## CoAl [Pm-3m], randomly placed Al atoms on Co sites, 6.1 per 100 lattice sites, or 12% of the Co sites, begun with parallel moments, atoms at rest, averaged over directions
LDA + Kubo-Greenwood on PBEsol geometries results
residual resistivity ρ_↑ of the spin channel parallel to the initial magnetic moments: 140 micro-ohm cm
single-spin-channel residual resistivity ρ0 (spin antiparallel to the initial magnetisation): 150 micro-ohm cm